DFT results

crystal, system, theory, remark, "adsorption energy for molecular (undissociated) adsorption, negative if favorable [eV]"
"SiOCH model surface of methylated a-SiO2 (2.8 Si-CH3/nm², 1.4 OH/nm²)", "imidazole adsorbed, 1.45 nm² supercell", HSE06-D3(BJ)//r2SCAN+rVV10, not checked against measurements; one patch of a glass that a learned potential made; the slab may have a lower form, -1.13
amorphous Si3N4 with surface densities of 4.3 NH2 and 4.3 NH per nm², "H2 adsorbed on a full inhibitor layer of CF3COOH (bound by CF3COOH + NH2* → C2O2F3* + NH3; 3.4 per nm²), 1.16 nm² supercell", optB88-vdW//r2SCAN+rVV10, r2SCAN+rVV10 missed its lab check on layers' densities and losses; one patch of a glass that a learned potential made; the slab has a lower form, -0.16
pristine Ru(0001), "RuO4 adsorbed on a full inhibitor layer of trimethylamine (bound by NMe3 → C3H8N* + ½ H2; 3.2 per nm²), less one molecule per cell,, 1.57 nm² supercell", optB88-vdW//r2SCAN+rVV10, not checked against measurements, -4.29
clean (100) surface of TiN, "bis(ethylbenzene)molybdenum adsorbed on a full inhibitor layer of ethanol (bound by EtOH → C2H5O* + ½ H2; 6.7 per nm²), 1.78 nm² supercell", optB88-vdW//r2SCAN+rVV10, not checked against measurements; its electronic state is in doubt, -0.89
"AlN(0001), with NH2 on three in four of the top Al atoms and NH3 on the rest", "(1,3-cyclohexadiene)(p-cymene)ruthenium adsorbed, 1.00 nm² cell", rev-vdW-DF2//r2SCAN+rVV10, not checked against measurements; crowded by its periodic images; the polar slab has an unscreened field, -0.78
bare Mo(110), "bis(tert-butylimido)bis(dimethylamido)molybdenum adsorbed on a full inhibitor layer of butanethiol (bound by BuSH → C4H9S* + ½ H2; 5.9 per nm²), 1.54 nm² cell", rev-vdW-DF2//r2SCAN+rVV10, not checked against measurements, -0.56
amorphous Al2O3 with 7.2 OH per 100 Å² of surface, "(2,4-dimethylpentadienyl)(ethylcyclopentadienyl)ruthenium adsorbed, 1.11 nm² supercell", r2SCAN+rVV10, not checked against measurements; one patch of a glass that a learned potential made; the slab has a lower form, -1.25
"H-capped germanium (100)-(2×1) surface, one H on each atom of the dimers", "SiH4 adsorbed, 1.28 nm² supercell", rev-vdW-DF2//r2SCAN+rVV10, not checked against measurements, -0.19
pristine W(110), "HfI4 adsorbed on a full inhibitor layer of butanal (bound by butanal → C4H7O* + ½ H2; 4.0 per nm²), less one molecule per cell,, 1.48 nm² supercell", optB88-vdW//r2SCAN+rVV10, not checked against measurements, -1.78
pristine Cu(111), "AlCl3 adsorbed on a full inhibitor layer of butanethiol (bound by BuSH → C4H9S* + ½ H2; 6.1 per nm²), less one molecule per cell,, 1.48 nm² supercell", optB88-vdW//r2SCAN+rVV10, "not checked against measurements; the adsorbed precursor has a lower state, perhaps behind a barrier", -0.65
"bare cubic TaN(100), distorted", "MoF6 adsorbed, 1.54 nm² supercell", RPBE//r2SCAN+rVV10, not checked against measurements; a structure isn't fully relaxed; its electronic state is in doubt; the ideal slab's distortion is peculiar to this cell, -3.20
pristine Ir(111), "HfCl4 adsorbed, 1.02 nm² supercell", optB88-vdW//r2SCAN+rVV10, not checked against measurements, -1.71
amorphous Ta2O5 with 4.7 OH per 100 Å² of surface, "MoCl5 adsorbed on a full inhibitor layer of ethanol (bound by EtOH + OH* → C2H5O* + H2O; 4.7 per nm²), 1.27 nm² supercell", r2SCAN+rVV10, not checked against measurements; it binds more strongly between the inhibitors; one patch of a glass that a learned potential made; the slab has a lower form, -0.56
pristine Co(0001), "tricarbonyl(trimethylenemethane)ruthenium adsorbed on a full inhibitor layer of butanethiol (bound by BuSH → C4H9S* + ½ H2; 6.1 per nm²), 1.47 nm² supercell", r2SCAN+rVV10, not checked against measurements, -0.32
OH-terminated amorphous HfO2 (6.7 groups/nm²) bearing Ru(dmbd)(CO)2* formed from Ru(dmbd)(CO)3 by CO elimination, "H2 adsorbed, 1.19 nm² supercell", r2SCAN+rVV10, not checked against measurements; one patch of a glass that a learned potential made; the precursor's own reaction is doubtful, -0.08
Ru(0001) surface covered by disordered RuO2 with 3.8 OH/nm² (Ru native-oxide model), "tricarbonyl(trimethylenemethane)ruthenium adsorbed on a full inhibitor layer of bis(dimethylamino)dimethylsilane (bound by SiMe2(NMe2)2 + H* → SiC4H12N* + C2H7N; 1.9 per nm²), less one molecule per cell,, 1.57 nm² supercell", r2SCAN+rVV10, not checked against measurements; one patch of a glass that a learned potential made, -0.93